Computed values

## Ru(0001), with a quarter layer of O in hcp hollows (2×2), intact adsorbed MeNH2, coverage 0.99 per nm²
r2SCAN on r2SCAN+rVV10 geometries results
work function with the adsorbate: 4.32 eV

## bare Al(111), intact adsorbed N2H4, coverage 0.91 per nm²
r2SCAN on r2SCAN+rVV10 geometries results
work function with the adsorbate: 3.71 eV